We ran r2SCAN+rVV10 on the band of the rock of CH3 bonded to Si (the 3rd highest in wavenumber of 3 such; one mode per cell) at the reacting site after the step O-H* + SiMe3(NMe2) → O-SiMe3* + HNMe2 on amorphous InGaZnO4 slab bearing 6.9 OH per square nanometer of surface (1.2 nm² cell) (remark: not checked against measurements; one small patch, and a learned potential made the glass; the product may have lower forms) and found that its infrared intensity per cell for polarization perpendicular to the surface is 0.0 km/mol.
We ran r2SCAN+rVV10 on the band of the Si-C stretch of CH3 bonded to Si (mixed with the symmetric Si-N stretch of NH bonded to two Si; one mode per cell) at the reacting site after the step N-H* + SiMe3Cl → N-SiMe3* + HCl on β-Si3N4(0001) with surface densities of 6.0 nm⁻² for NH2 and 6.0 nm⁻² for NH (1.5 nm² cell) (remark: not checked against measurements; the product may have lower forms; less sure, as it couples to atoms that were held) and found that its infrared intensity per cell for polarization perpendicular to the surface is 2.9 km/mol.
We ran rev-vdW-DF2 on the band of the antisymmetric deformation of CH3 bonded to Si (2 modes per cell) at the reacting site before the step Cl* + SiMe3* → SiMe3Cl (earlier: SiMe3Cl dissociates at its bond to Cl) on bare Mo(110) (1.1 nm² cell) (remark: not checked against measurements) and found that its infrared intensity per cell for polarization perpendicular to the surface is 0.6 km/mol.
When the band of the O-H stretch of hydrogen-bonded OH bonded to two Hf (the higher in wavenumber of 2 such; one mode per cell) at the reacting site after the step O-HfCl3* + H2O → O-HfCl2(OH)* + HCl (earlier: HfCl4 binds at O-H and loses Cl as HCl) on amorphous HfO2 with 6.7 OH per nm² (1.2 nm² cell) is calculated with rev-vdW-DF2 (remark: not checked against measurements; one small patch, and a learned potential made the glass; the product may have lower forms), the infrared intensity per cell for polarization perpendicular to the surface is 28 km/mol.
When the band of the O-H stretch of OH bonded to Hf (3 modes per cell) at the reacting site before the step O-H* + O-Hf(OH)3* → (O)2Hf(OH)2* + H2O (earlier: HfCl4 binds at O-H and loses Cl as HCl, then H2O replaces the grafted group's Cl with OH, releasing HCl (three times)) on hydroxylated alpha-Al2O3 (0001) carrying 15.3 × 10¹⁴ bridging OH/cm² (1.4 nm² cell) is calculated with r2SCAN+rVV10 (remark: not checked against measurements), the infrared intensity per cell for polarization perpendicular to the surface is 54 km/mol.
When the band of the O-H stretch of weakly hydrogen-bonded OH bonded to Si (the higher in wavenumber of 2 such; one mode per cell) at the reacting site after the step O-Ru(C5H5)* + H2O + H2O → O-Ru(OH)* + CpH + H2O (earlier: RuCp2 binds at O-H and loses Cp as CpH) on α-cristobalite SiO2(101) with a single-silanol density of 4.9 nm⁻² (1.6 nm² cell) is calculated with r2SCAN+rVV10 (remark: not checked against measurements; the product may have lower forms), the infrared intensity per cell for polarization perpendicular to the surface is 18 km/mol.
We ran PBEsol on the band of the twist of CH2 bonded to C and S (mixed with the rock of CH3 bonded to C; the higher in wavenumber of 2 such; one mode per cell) at the reacting site after the step EtSH → SEt* + H* (EtSH dissociates at a bond to H) on bare (111)-oriented Cu (0.9 nm² cell) (remark: not checked against measurements; the product may have lower forms) and found that its infrared intensity per cell for polarization perpendicular to the surface is 0.3 km/mol.
When the band of the bend of GeH bonded to three Si (2 modes per cell) at the reacting site after the step H2O(g) → OH* + H* (at the two atoms of one dimer (bare Si and bare Ge)) on (2×1) reconstruction of clean Si(001) (2.4 nm² cell) is calculated with rev-vdW-DF2 (remark: not checked against measurements; the product may have lower forms), the infrared intensity per cell for polarization perpendicular to the surface is 0.6 km/mol.
When the band of the Si-Ge stretch of GeH3 bonded to Si (mixed with the motion of the slab's own bonds; one mode per cell) at the reacting site after the step GeH4(g) → GeH3* + H* (at the two atoms of one dimer (bare Si and bare Si)) on clean Si0.5Ge0.5(001)-2×1 (2.5 nm² cell) is calculated with PBEsol (remark: not checked against measurements; the product may have lower forms), the infrared intensity per cell for polarization perpendicular to the surface is 0.1 km/mol.
We ran r2SCAN+rVV10 on the band of the umbrella of CH3 bonded to N (6 modes per cell) at the reacting site after the step O-H* + Hf(NMe2)4 → O-Hf(NMe2)3* + HNMe2 on (10-10) surface of AlN with one OH group bonded to each outermost aluminum and one hydrogen atom to each outermost nitrogen (0.9 nm² cell) (remark: not checked against measurements; noisy force constants; the product may have lower forms) and found that its infrared intensity per cell for polarization perpendicular to the surface is 1.0 km/mol.
When the band of the bend of OH bonded to Si (the lower in wavenumber of 2 such; 10 modes per cell) at the reacting site before the step O-H* + HfCl4 → O-HfCl3* + HCl on (0001) face of 4H-SiC with each surface silicon capped by a single OH group (1.0 nm² cell) is calculated with PBEsol (remark: not checked against measurements; an idealized termination; rough, from few k-points), the total in-plane IR intensity per cell (both components added) is 200 km/mol.
When the band of the Pt-C stretch of CH3 bonded to Pt (mixed with the skeletal bend at C bonded to three C and Pt; skeletal bend at CH bonded to two C, Pt and Ru; one mode per cell) at the reacting site after the step Pt(MeCp)Me3 → C9H15Pt* + H* (Pt(MeCp)Me3 dissociates at a C-H bond of the ring's methyl) on bare (0001)-oriented Ru (1.0 nm² cell) is calculated with rev-vdW-DF2 (remark: not checked against measurements; the product may have lower forms), the infrared intensity per cell for polarization perpendicular to the surface is 10 km/mol.
When the band of the antisymmetric Zn-F stretch of F bonded to two Zn (mixed with the antisymmetric Zn-O stretch of O bonded to four Zn; antisymmetric Zn-F stretch of F bonded to three Zn; 9 modes per cell) on fluorinated wurtzite ZnO(10-10), with 11.9 F per nm² (1.3 nm² cell) is calculated with rev-vdW-DF2 (remark: not checked against measurements), the infrared intensity per cell for polarization perpendicular to the surface is 14 km/mol.
When the band of the O-H stretch of OH bonded to three La (7 modes per cell) on hydroxylated hexagonal La2O3(0001), with 10.0 OH per nm² (1.2 nm² cell) is calculated with r2SCAN+rVV10 (remark: not checked against measurements; one of several forms of this termination), the infrared intensity per cell for polarization perpendicular to the surface is 42 km/mol.
We ran PBEsol on the band of the skeletal bend at C bonded to As and three C (mixed with the rock of CH3 bonded to C; the lower in wavenumber of 2 such; 2 modes per cell) at the reacting site after the step AsH2C(CH3)3(g) → AsHC(CH3)3* + H* (at two bonded surface atoms (bare Al and bare As)) on clean (110) surface of AlAs (1.4 nm² cell) (remark: not checked against measurements; the product may have lower forms) and found that its infrared intensity per cell for polarization perpendicular to the surface is 0.2 km/mol.
We ran rev-vdW-DF2 on the band of the Si-O stretch of O bonded to three Mg and Si (mixed with the symmetric Mg-O stretch of O bonded to three Mg and Si; one mode per cell) at the reacting site after the step O-H* + SiMe3(NMe2) → O-SiMe3* + HNMe2 on hydroxylated MgO(111) with 13.1 bridging OH groups per nm² (0.9 nm² cell) (remark: not checked against measurements; the product may have lower forms) and found that its infrared intensity per cell for polarization perpendicular to the surface is 130 km/mol.